Computed values

Formula, Symmetry, Method, Result, expt.
calcium aluminum lead silicide CaAl2PbSi, "P3m1, No. 156", PET-OMAD-S (machine-learned potential), G_VRH 16.14 GPa; Young's modulus (Voigt–Reuss–Hill average) 43.58 GPa; elastic constant C11 78.50 GPa; elastic constant C12 45.05 GPa; elastic constant C13 32.47 GPa; elastic constant C33 64.63 GPa, -
Sr4HfTiNb2O12, I4/mmm, MACE-MPA-0 (machine-learned potential), G_VRH 87.13 GPa; Young's modulus (Voigt–Reuss–Hill average) 222.9 GPa; Γ-point frequency of the computational cell's topmost phonon branch 743.8 1/cm, -
PtIrGeSi, "Pmn2_1, No. 31", MACE-MPA-0 (machine-learned potential), G_VRH 73.40 GPa; Young's modulus (Voigt–Reuss–Hill average) 195.3 GPa; Voigt-Reuss-Hill Poisson ratio ν_VRH 0.330; longitudinal sound speed in the polycrystalline material 4.718 km/s; S-wave velocity of the polycrystalline material 2.376 km/s; Debye temperature derived from elastic moduli 317.6 K, -
GeZrO4, "P4/nbm, No. 125", SevenNet-0 (machine-learned potential), G_VRH 70.28 GPa; Young's modulus (Voigt–Reuss–Hill average) 190.8 GPa; Γ-point frequency of the computational cell's topmost phonon branch 758.6 1/cm; Voigt-Reuss-Hill Poisson ratio ν_VRH 0.358; longitudinal sound speed in the polycrystalline material 7.347 km/s; S-wave velocity of the polycrystalline material 3.459 km/s, -
ZrTiSi2, Pmc21, PET-OMat-S (machine-learned potential), G_VRH 87.77 GPa; Young's modulus (Voigt–Reuss–Hill average) 217.9 GPa, -
LuSi2NbO8, "I-4m2, No. 119", DFT-r2SCAN, G_VRH 105.3 GPa; Young's modulus (Voigt–Reuss–Hill average) 272.7 GPa; elastic constant C11 414.1 GPa; elastic constant C12 62.28 GPa; elastic constant C13 142.8 GPa; elastic constant C33 493.3 GPa, -
potassium strontium calcium phosphide K5SrCaP3, "I-4m2, No. 119", MACE-MPA-0+D3(BJ) (machine-learned potential), G_VRH 16.73 GPa; Young's modulus (Voigt–Reuss–Hill average) 41.52 GPa; Γ-point frequency of the computational cell's topmost phonon branch 229.5 1/cm; Voigt-Reuss-Hill Poisson ratio ν_VRH 0.241; longitudinal sound speed in the polycrystalline material 4.632 km/s; S-wave velocity of the polycrystalline material 2.707 km/s, -
ordered Ta0.5Nb1.5O5, "Pm, No. 6", DFT-PBE, G_VRH 20.83 GPa; Young's modulus (Voigt–Reuss–Hill average) 47.16 GPa; ΔE_mix vs. Pbam Ta2O5 and Pbam Nb2O5 0.767 meV per atom, -
Fe-Co-Pt compound FeCo2Pt3, "C2/m, No. 12", PET-OMat-S (machine-learned potential), G_VRH 95.01 GPa; Young's modulus (Voigt–Reuss–Hill average) 233.5 GPa; Voigt-Reuss-Hill Poisson ratio ν_VRH 0.229; longitudinal sound speed in the polycrystalline material 4.191 km/s; S-wave velocity of the polycrystalline material 2.486 km/s; Debye temperature derived from elastic moduli 342.9 K, -
luzonite Al0.25Ga0.75As, "P-43m, No. 215", DFT-PBE, G_VRH 40.39 GPa; Young's modulus (Voigt–Reuss–Hill average) 99.81 GPa; ΔE_mix vs. F-43m AlAs and F-43m GaAs 2.665 meV per atom; Voigt-Reuss-Hill Poisson ratio ν_VRH 0.236; empirically estimated Vickers hardness 6.099 GPa; longitudinal sound speed in the polycrystalline material 4.987 km/s, -
ordered In0.25Ga0.25Al0.5, "Pm, No. 6", PET-OMat-S (machine-learned potential), G_VRH 9.28 GPa; Young's modulus (Voigt–Reuss–Hill average) 26.22 GPa; Γ-point frequency of the computational cell's topmost phonon branch 264.3 1/cm, -
Ti-Hg-Sn compound Ti2HgSn, "Pmmm, No. 47", PET-OMat-S (machine-learned potential), G_VRH 35.74 GPa; Young's modulus (Voigt–Reuss–Hill average) 95.88 GPa; Voigt-Reuss-Hill Poisson ratio ν_VRH 0.341, -
Ni5Pd3Si2Ge6, Pm, PET-OMat-S (machine-learned potential), G_VRH 46.37 GPa; Young's modulus (Voigt–Reuss–Hill average) 124.6 GPa; Γ-point frequency of the computational cell's topmost phonon branch 319.4 1/cm; ΔE_mix vs. P21/m Pd4SiGe3 and P21/m Ni4SiGe3 26.16 meV per atom; Voigt-Reuss-Hill Poisson ratio ν_VRH 0.343; longitudinal sound speed in the polycrystalline material 4.944 km/s, -
niobium molybdenum nitride NbMoN2, "Pmm2, No. 25", PET-OMAD-S (machine-learned potential), G_VRH 161.6 GPa; Young's modulus (Voigt–Reuss–Hill average) 413.8 GPa; Voigt-Reuss-Hill Poisson ratio ν_VRH 0.281, -
HfZrGeSiO8, "Pmmm, No. 47", SevenNet-0 (machine-learned potential), G_VRH 95.89 GPa; Young's modulus (Voigt–Reuss–Hill average) 250.3 GPa; Γ-point frequency of the computational cell's topmost phonon branch 888.0 1/cm; Voigt-Reuss-Hill Poisson ratio ν_VRH 0.305; longitudinal sound speed in the polycrystalline material 7.422 km/s; S-wave velocity of the polycrystalline material 3.931 km/s, -
Ga5InP3As3, "P31m, No. 157", GFN1-xTB (tight binding), G_VRH 32.79 GPa; Young's modulus (Voigt–Reuss–Hill average) 84.31 GPa; Γ-point frequency of the computational cell's topmost phonon branch 324.4 1/cm; ΔE_mix vs. P3m1 In2PAs and P3m1 Ga2PAs -93.89 meV per atom; Voigt-Reuss-Hill Poisson ratio ν_VRH 0.285; empirically estimated Vickers hardness 4.952 GPa, -
copper indium gallium oxide Cu2InGaO4, "P-3m1, No. 164", MACE-MPA-0 (machine-learned potential), G_VRH 43.82 GPa; Young's modulus (Voigt–Reuss–Hill average) 118.1 GPa; elastic constant C11 176.9 GPa; elastic constant C12 83.61 GPa; elastic constant C13 87.24 GPa; elastic constant C33 336.9 GPa, -
ordered GaP0.5As0.5, "Pmn2_1, No. 31", DFT-PBEsol, G_VRH 48.03 GPa; Young's modulus (Voigt–Reuss–Hill average) 119.2 GPa; Voigt-Reuss-Hill Poisson ratio ν_VRH 0.241; empirically estimated Vickers hardness 7.252 GPa; longitudinal sound speed in the polycrystalline material 5.431 km/s; S-wave velocity of the polycrystalline material 3.172 km/s, -
cadmium mercury zinc sulfide CdHgZn3S5, "R3m, No. 160", PET-OMat-S (machine-learned potential), G_VRH 24.65 GPa; Young's modulus (Voigt–Reuss–Hill average) 64.96 GPa; elastic constant C11 90.00 GPa; elastic constant C12 43.55 GPa; elastic constant C13 38.21 GPa; elastic constant C33 115.8 GPa, -
Zn5CdS4TeSe, "Cm, No. 8", MACE-MPA-0+D3(BJ) (machine-learned potential), G_VRH 24.50 GPa; Young's modulus (Voigt–Reuss–Hill average) 65.41 GPa; Γ-point frequency of the computational cell's topmost phonon branch 315.6 1/cm; ΔE_mix vs. Cm CdZn5S4Te2 and Cm CdZn5S4Se2 -0.212 meV per atom, -
Ru-Co-Al compound RuCoAl, "Cmcm, No. 63", PET-OMat-S (machine-learned potential), G_VRH 60.38 GPa; Young's modulus (Voigt–Reuss–Hill average) 163.1 GPa, -
ordered Cs0.875K0.125F, "Fm-3m, No. 225", PET-MAD-S 1.6+D3(BJ) (machine-learned potential), G_VRH 12.22 GPa; Young's modulus (Voigt–Reuss–Hill average) 31.70 GPa; elastic constant C11 54.88 GPa; elastic constant C12 11.61 GPa; elastic constant C44 8.18 GPa; Γ-point frequency of the computational cell's topmost phonon branch 238.1 1/cm, -
Au-Cu-Sn compound AuCuSn2, "P-3m1, No. 164", PET-OMat-S (machine-learned potential), G_VRH 27.85 GPa; Young's modulus (Voigt–Reuss–Hill average) 74.23 GPa; elastic constant C11 99.89 GPa; elastic constant C12 56.63 GPa; elastic constant C13 54.62 GPa; elastic constant C33 139.6 GPa, -
PtPd2NiSiGe3, Pm, PET-OMat-S (machine-learned potential), G_VRH 47.11 GPa; Young's modulus (Voigt–Reuss–Hill average) 126.2 GPa; Γ-point frequency of the computational cell's topmost phonon branch 379.9 1/cm; ΔE_mix vs. Pm PtPd2NiGe4 and Pm PtPd2NiSi4 6.322 meV per atom, -
ZnSiN2, R3m, MACE-MPA-0 (machine-learned potential), G_VRH 86.77 GPa; Young's modulus (Voigt–Reuss–Hill average) 221.1 GPa; elastic constant C11 294.4 GPa; elastic constant C12 105.5 GPa; elastic constant C13 75.48 GPa; elastic constant C33 368.4 GPa, -
cobalt carbide Co4C, "Pm-3m, No. 221", PET-OMat-S (machine-learned potential), G_VRH 85.28 GPa; Young's modulus (Voigt–Reuss–Hill average) 226.1 GPa; elastic constant C11 393.1 GPa; elastic constant C12 127.7 GPa; elastic constant C44 62.94 GPa, -
zirconium tantalum carbide ZrTa4C5, "R-3m, No. 166", PET-OMAD-S (machine-learned potential), G_VRH 163.1 GPa; Young's modulus (Voigt–Reuss–Hill average) 411.5 GPa; elastic constant C11 494.4 GPa; elastic constant C12 161.6 GPa; elastic constant C13 207.3 GPa; elastic constant C33 442.6 GPa, "ZrTa4C5 (Fm-3m): shear modulus 178 GPa (298 K, about 91% dense), Young's modulus 406.4 GPa (298 K, about 91% dense)"
SnGeSi4O12, "C2, No. 5", rigid-ion Morse (force field), G_VRH 23.41 GPa; Young's modulus (Voigt–Reuss–Hill average) 55.67 GPa; Γ-point frequency of the computational cell's topmost phonon branch 1039 1/cm; ΔE_mix vs. C2 GeSi2O6 and C2 SnSi2O6 6.655 meV per atom; Voigt-Reuss-Hill Poisson ratio ν_VRH 0.189; longitudinal sound speed in the polycrystalline material 4.366 km/s, -
ordered Cd0.5Hg0.5Te, "Cm, No. 8", DFT-r2SCAN, G_VRH 13.89 GPa; Young's modulus (Voigt–Reuss–Hill average) 37.35 GPa; Voigt-Reuss-Hill Poisson ratio ν_VRH 0.345; longitudinal sound speed in the polycrystalline material 2.967 km/s; S-wave velocity of the polycrystalline material 1.443 km/s; Debye temperature derived from elastic moduli 147.0 K, -
Fe3Ni4, R3m, EAM (force field), G_VRH 54.85 GPa; Young's modulus (Voigt–Reuss–Hill average) 146.4 GPa; elastic constant C11 268.9 GPa; elastic constant C12 104.9 GPa; elastic constant C13 72.24 GPa; elastic constant C33 291.2 GPa, -
Al2In2P3As, "Cmm2, No. 35", DFT-PBE, G_VRH 36.52 GPa; Young's modulus (Voigt–Reuss–Hill average) 92.78 GPa; Voigt-Reuss-Hill Poisson ratio ν_VRH 0.270; empirically estimated Vickers hardness 5.515 GPa; longitudinal sound speed in the polycrystalline material 5.463 km/s; S-wave velocity of the polycrystalline material 3.066 km/s, -
SnSi2Ge3, Pmn21, PET-OMAD-S (machine-learned potential), G_VRH 35.60 GPa; Young's modulus (Voigt–Reuss–Hill average) 90.37 GPa; Voigt-Reuss-Hill Poisson ratio ν_VRH 0.269; empirically estimated Vickers hardness 5.376 GPa; longitudinal sound speed in the polycrystalline material 4.924 km/s; S-wave velocity of the polycrystalline material 2.767 km/s, -